Calculated properties

## Sn at the Rh(111)/TaN(0001) coincidence interface with Ta-terminated WC-type TaN, one solute atom per 1.00 nm², matched at 16:13 surface cells, rotated by 13.9°, TaN strained by 1.5% and 1.5%
RPBE results
remark: not checked against measurements; an idealized interface, with no sites tried inside the TaN
segregation energy from a substitutional site in bulk Rh (negative if bound) (most stable site): -0.28 eV

## palladium at the Σ5 (210)[001] symmetric tilt grain boundary in fcc rhodium, substituting for Rh 2.8 Å from the boundary plane, one solute atom per 0.81 nm²
r²SCAN results
remark: this method missed its lab check
segregation energy from a substitutional site in bulk Rh (negative if bound): -0.02 eV